Compound & Symmetry & Case & Functional & Result & experiment \\
\hline
ordered Ge$_{0.2}$Si$_{0.8}$ & I$\bar{4}$m2 & - & BLYP & min. optical phonon freq. at Γ (imag. as negative) 87.19 cm^-1 & - \\
BeMn$_3$Te$_4$ & P3m1 & in the unit cell of BeCd$_3$Te$_4$ & r2SCAN & average nearest-neighbor distance 2.701 angstrom; average Mn-site bond length (4 nearest neighbors) 2.792 angstrom & - \\
Mo$_3$Ru & P4/mmm & in the unit cell of Ta$_3$Ru & LDA & DOS near E$_F$ (about ±0.2 eV) 1.255 states/eV per atom; Fermi-surface average of v$_F$ 3.192 10⁵ m/s & - \\
InGa$_2$Al$_3$As$_6$ & P3m1 & biaxially strained by +3% in the (0001) plane & r²SCAN+D3(BJ)-ATM & calculated direct gap E$_g$,dir 0.699 eV & - \\
ordered CsAgSe$_{0.5}$Te$_{0.5}$ & P4mm & in the unit cell of Cs$_2$Na$_2$SeTe & HSE06 & calculated band-gap energy 1.6 eV & - \\
MgTiZr2C & P4/mmm & - & r2SCAN & V/N 18 Å³/atom & - \\
w-boron nitride & - & shear strain of +3.38% between the [1$\bar{1}$00] and [11$\bar{2}$0] directions & HISS & calculated band-gap energy 7.1 eV & unstrained BN (hexagonal, P63/mmc): band gap 5.97 eV (bulk) \\
BaNiCu$_2$ & R$\bar{3}$m & - & r2SCAN & V/N 21 Å³/atom & - \\
CsLuCdBr6 & P312 & - & HSE06 & calculated band-gap energy 4.6 eV & - \\
In$_7$P$_2$As$_4$Sb & R3m & - & PBEsol & min. optical phonon freq. at Γ (imag. as negative) 22.85 cm^-1; average κ$_L$ at 300 K 10.29 W/mK; κ$_L$ perpendicular to c at 300 K 11.08 W/mK; c-axis lattice thermal conductivity at 300 K 8.718 W/mK; directionally averaged lattice thermal conductivity at 300 K without isotope scattering 10.32 W/mK & - \\
Ta9Sn2Pb & C2/m & - & PBEsol & DOS near E$_F$ (about ±0.4 eV) 0.695 states/eV per atom; maximum zone-centre phonon frequency ω$_{max}$ of the modelled cell 210.2 cm^-1; enthalpy of mixing ΔH$_{mix}$ from the P4/mmm end members Ta$_3$Sn and Ta$_3$Pb -0.112 meV per atom & - \\
NiCuAs$_2$ & P$\bar{3}$m1 & - & LDA & V/N 14 Å³/atom & - \\